Computed values

Ti2Rh3 [I4/mmm], (001) surface, 22.4 Å film by HSE12 -> density of states within about 0.2 eV of the Fermi level 0.387 states/eV per atom
Zr2TaSnSe8 [Pm], sheet, 2 layers by HSE06+D3(BJ) -> density of states within about 0.2 eV of the Fermi level 0.216 states/eV per atom
tetragonal CuSnSb2 [I-42d] by HLE17 -> density of states within about 0.2 eV of the Fermi level 0.574 states/eV per atom
HfAuIn [Cmcm] by r2SCAN -> density of states within about 0.2 eV of the Fermi level 0.358 states/eV per atom
rhombohedral LiSnS2 [R-3m] by HSE06 -> density of states within about 0.2 eV of the Fermi level 0.312 states/eV per atom, mean Fermi velocity 5.498 10⁵ m/s
SrMgPd, (100) film, about 8 Å thick, with Ni for the outermost Pd by LDA -> density of states within about 0.2 eV of the Fermi level 0.452 states/eV per atom
tetragonal Ru2PtGa3 [P4/mmm], (101) surface, thickness t = 8.6 Å by v2-sregTM -> density of states within about 0.2 eV of the Fermi level 0.553 states/eV per atom
Ti6Ta2Mo [P-3], (0001) surface, 11.2 Å film by HSE06 (remark: doubtful: the cells may differ in a second way, such as a distortion that only some of them made, so their differences needn't come from the stated change) -> density of states within about 0.2 eV of the Fermi level 0.975 states/eV per atom
monoclinic Pt3Sn4 [C2/m], (001) surface, thickness t = 16.2 Å by WC -> density of states within about 0.2 eV of the Fermi level 0.453 states/eV per atom
tetragonal BaPt4Si4 [I4/m], (100) surface, thickness t = 16.9 Å by BLYP (remark: doubtful) -> density of states within about 0.2 eV of the Fermi level 0.300 states/eV per atom
cubic HfZrMoZn [F-43m] by v2-sregTM -> density of states within about 0.2 eV of the Fermi level 0.884 states/eV per atom, mean Fermi velocity 3.552 10⁵ m/s
cubic RuCoCuAl [F-43m], (110) surface, thickness t = 8.2 Å by HSE06 -> density of states within about 0.2 eV of the Fermi level 0.376 states/eV per atom, spin polarisation near the Fermi level -12.95 %, largest spin moment on one atom 2.066 μB
tetragonal CoPt2Cu [I4/mmm], (100) surface, thickness t = 7.6 Å by v2-sregTM -> density of states within about 0.2 eV of the Fermi level 0.756 states/eV per atom, spin polarisation near the Fermi level -28.59 %, largest spin moment on one atom 2.117 μB
Pt8Al [I4/mmm], (100) surface, 8.3 Å film by HSE06 -> density of states within about 0.2 eV of the Fermi level 0.717 states/eV per atom
Ag2TcBr6 [R-3], sheet, 1 layer by rVV10 -> density of states within about 0.2 eV of the Fermi level 1.297 states/eV per atom
orthorhombic LaFe2AlO6 [Imm2], (100) surface, thickness t = 11.1 Å by PBEsol -> density of states within about 0.2 eV of the Fermi level 0.463 states/eV per atom, spin polarisation near the Fermi level -48.54 %, largest spin moment on one atom 2.999 μB